Calculated properties

ferroelectric orthorhombic HfO$_{2}$, (Sr$_{Hf}$ + Sr$_{Hf}$) complex, energetically preferred configuration in each charge state / r²SCAN (remark: not checked against measurements) / lowest principal value of the elastic dipole (positive if it expands the crystal) (charge -2, Fermi level at the valence band top): 29.9 eV / middle principal value of the elastic dipole (positive if it expands the crystal) (charge -2, Fermi level at the valence band top): 43.0 eV / highest principal value of the elastic dipole (positive if it expands the crystal) (charge -2, Fermi level at the valence band top): 52.6 eV
HfZrO4 (space group Pc), W on Hf's site next to Y on Zr's site, an ordered alloy, in its lowest form at each charge / HSE (remark: not checked against measurements) / lowest principal value of the elastic dipole (positive if it expands the crystal) (charge +1, Fermi level at the valence band top): -0.9 eV / middle principal value of the elastic dipole (positive if it expands the crystal) (charge +1, Fermi level at the valence band top): 3.1 eV / highest principal value of the elastic dipole (positive if it expands the crystal) (charge +1, Fermi level at the valence band top): 8.5 eV
3C-SiC (space group F-43m), Ag on Si's site, in its lowest form at each charge / HSE (remark: the spin is unsure; not checked against measurements) / lowest principal value of the elastic dipole (positive if it expands the crystal) (charge -1, Fermi level at the valence band top): 10.6 eV / middle principal value of the elastic dipole (positive if it expands the crystal) (charge -1, Fermi level at the valence band top): 10.6 eV / highest principal value of the elastic dipole (positive if it expands the crystal) (charge -1, Fermi level at the valence band top): 18.4 eV
Al1 N1, (Mg$_{Al}$ + Zr$_{Al}$) complex, energetically preferred configuration in each charge state / HSEsol (remark: not checked against measurements) / lowest principal value of the elastic dipole (positive if it expands the crystal) (charge +1, Fermi level at the valence band top): 15.7 eV / middle principal value of the elastic dipole (positive if it expands the crystal) (charge +1, Fermi level at the valence band top): 18.9 eV / highest principal value of the elastic dipole (positive if it expands the crystal) (charge +1, Fermi level at the valence band top): 19.0 eV
O4 Si1 Zr1 (space group I4$_{1}$/amd, tetragonal), (La$_{Zr}$ + H$_{i}$) complex, energetically preferred configuration in each charge state / DD-r2SCAN (remark: not checked against measurements) / lowest principal value of the elastic dipole (positive if it expands the crystal) (charge 0): 24.3 eV / middle principal value of the elastic dipole (positive if it expands the crystal) (charge 0): 27.4 eV / highest principal value of the elastic dipole (positive if it expands the crystal) (charge 0): 32.0 eV
alpha-quartz SiO$_{2}$ (space group P3$_{2}$21, trigonal), (As$_{Si}$ + S$_{O}$) complex, energetically preferred configuration in each charge state / r²SCAN (remark: the supercell may bias an open shell's anisotropy; not checked against measurements) / lowest principal value of the elastic dipole (positive if it expands the crystal) (charge 0): 2.8 eV / middle principal value of the elastic dipole (positive if it expands the crystal) (charge 0): 7.1 eV / highest principal value of the elastic dipole (positive if it expands the crystal) (charge 0): 11.2 eV
Ga1 N1, (As$_{N}$ + Li$_{Ga}$) complex, energetically preferred configuration in each charge state / HSE (remark: not checked against measurements) / lowest principal value of the elastic dipole (positive if it expands the crystal) (charge -1, Fermi level at the valence band top): 11.4 eV / middle principal value of the elastic dipole (positive if it expands the crystal) (charge -1, Fermi level at the valence band top): 20.0 eV / highest principal value of the elastic dipole (positive if it expands the crystal) (charge -1, Fermi level at the valence band top): 20.0 eV
C (space group Fd$\bar{3}$m, cubic), (Mg$_{C}$ + S$_{C}$) complex, energetically preferred configuration in each charge state / DD-r2SCAN / lowest principal value of the elastic dipole (positive if it expands the crystal) (charge 0): 23.6 eV / middle principal value of the elastic dipole (positive if it expands the crystal) (charge 0): 59.3 eV / highest principal value of the elastic dipole (positive if it expands the crystal) (charge 0): 59.3 eV
α-Al$_{2}$O$_{3}$, (F$_{O}$ + Y$_{Al}$) complex, energetically preferred configuration in each charge state / HSE (remark: not checked against measurements) / lowest principal value of the elastic dipole (positive if it expands the crystal) (charge +1, Fermi level at the valence band top): 19.8 eV / middle principal value of the elastic dipole (positive if it expands the crystal) (charge +1, Fermi level at the valence band top): 23.2 eV / highest principal value of the elastic dipole (positive if it expands the crystal) (charge +1, Fermi level at the valence band top): 25.8 eV
diamond-cubic Ge (space group Fd-3m), Ni on Ge's site, in its lowest form at each charge / DD-r2SCAN / lowest principal value of the elastic dipole (positive if it expands the crystal) (charge -2, Fermi level at the valence band top): -4.6 eV / middle principal value of the elastic dipole (positive if it expands the crystal) (charge -2, Fermi level at the valence band top): -3.8 eV / highest principal value of the elastic dipole (positive if it expands the crystal) (charge -2, Fermi level at the valence band top): 2.8 eV
beta-Ga$_{2}$O$_{3}$ (space group C2/m, monoclinic), (Ca$_{Ga}$ + Cl$_{O}$) complex, energetically preferred configuration in each charge state / HSE (remark: not checked against measurements) / lowest principal value of the elastic dipole (positive if it expands the crystal) (charge 0): 22.0 eV / middle principal value of the elastic dipole (positive if it expands the crystal) (charge 0): 24.6 eV / highest principal value of the elastic dipole (positive if it expands the crystal) (charge 0): 28.1 eV
c-BAs, Mn$_{i}$, at the energy minimum of the migration path / r²SCAN (remark: not checked against measurements) / lowest principal value of the elastic dipole (positive if it expands the crystal) (charge +1, Fermi level at the valence band top): 10.3 eV / middle principal value of the elastic dipole (positive if it expands the crystal) (charge +1, Fermi level at the valence band top): 12.1 eV / highest principal value of the elastic dipole (positive if it expands the crystal) (charge +1, Fermi level at the valence band top): 12.1 eV
Hf1 O4 Si1 (space group I4$_{1}$/amd, tetragonal), Fe$_{Hf}$, energetically preferred configuration in each charge state / HSE (remark: the spin is unsure; the supercell may bias an open shell's anisotropy; not checked against measurements) / lowest principal value of the elastic dipole (positive if it expands the crystal) (charge 0): -5.4 eV / middle principal value of the elastic dipole (positive if it expands the crystal) (charge 0): -3.2 eV / highest principal value of the elastic dipole (positive if it expands the crystal) (charge 0): 1.4 eV
rhombohedral LaAlO$_{3}$, (N$_{O}$ + Si$_{Al}$) complex, energetically preferred configuration in each charge state / DD-r2SCAN (remark: rough, as the host's stress is far from linear; the supercell may bias an open shell's anisotropy; not checked against measurements) / lowest principal value of the elastic dipole (positive if it expands the crystal) (charge +1, Fermi level at the valence band top): -6.2 eV / middle principal value of the elastic dipole (positive if it expands the crystal) (charge +1, Fermi level at the valence band top): -2.1 eV / highest principal value of the elastic dipole (positive if it expands the crystal) (charge +1, Fermi level at the valence band top): -0.5 eV
Si, (Au$_{Si}$ + C$_{Si}$) complex, energetically preferred configuration in each charge state / r²SCAN / lowest principal value of the elastic dipole (positive if it expands the crystal) (charge 0): -22.2 eV / middle principal value of the elastic dipole (positive if it expands the crystal) (charge 0): -14.8 eV / highest principal value of the elastic dipole (positive if it expands the crystal) (charge 0): -2.6 eV
cubic CaF$_{2}$, (La$_{Ca}$ + Na$_{Ca}$) complex, energetically preferred configuration in each charge state / HSE (remark: the supercell may bias an open shell's anisotropy; not checked against measurements) / lowest principal value of the elastic dipole (positive if it expands the crystal) (charge -1, Fermi level at the valence band top): 7.0 eV / middle principal value of the elastic dipole (positive if it expands the crystal) (charge -1, Fermi level at the valence band top): 8.9 eV / highest principal value of the elastic dipole (positive if it expands the crystal) (charge -1, Fermi level at the valence band top): 9.8 eV
argutite (GeO$_{2}$), Nb$_{Ge}$, energetically preferred configuration in each charge state / HSE (remark: the supercell may bias an open shell's anisotropy; not checked against measurements) / lowest principal value of the elastic dipole (positive if it expands the crystal) (charge 0): 7.2 eV / middle principal value of the elastic dipole (positive if it expands the crystal) (charge 0): 14.0 eV / highest principal value of the elastic dipole (positive if it expands the crystal) (charge 0): 20.6 eV
cubic Y$_{2}$O$_{3}$, Co$_{Y}$, energetically preferred configuration in each charge state / DD-r2SCAN (remark: the supercell may bias an open shell's anisotropy; not checked against measurements) / lowest principal value of the elastic dipole (positive if it expands the crystal) (charge -1, Fermi level at the valence band top): -7.0 eV / middle principal value of the elastic dipole (positive if it expands the crystal) (charge -1, Fermi level at the valence band top): -7.0 eV / highest principal value of the elastic dipole (positive if it expands the crystal) (charge -1, Fermi level at the valence band top): -3.1 eV
Ga1 Sb1, (V$_{Ga}$ + V$_{Sb}$) complex, energetically preferred configuration in each charge state / r²SCAN (remark: not checked against measurements) / lowest principal value of the elastic dipole (positive if it expands the crystal) (charge -2, Fermi level at the valence band top): -19.2 eV / middle principal value of the elastic dipole (positive if it expands the crystal) (charge -2, Fermi level at the valence band top): -9.6 eV / highest principal value of the elastic dipole (positive if it expands the crystal) (charge -2, Fermi level at the valence band top): -7.8 eV
monoclinic ZrO$_{2}$, Co$_{i}$, at the energy minimum of the migration path / r²SCAN (remark: a rival form or path lies close; the supercell may bias an open shell's anisotropy; not checked against measurements) / lowest principal value of the elastic dipole (positive if it expands the crystal) (charge +3, Fermi level at the valence band top): 1.0 eV / middle principal value of the elastic dipole (positive if it expands the crystal) (charge +3, Fermi level at the valence band top): 9.3 eV / highest principal value of the elastic dipole (positive if it expands the crystal) (charge +3, Fermi level at the valence band top): 14.6 eV